DFT (LDA) gives ordered InGa0.5Al0.5O3 (No. 146) (remark: doubtful) a harmonic average of the effective mass of holes over crystal directions of 1.868 m_0.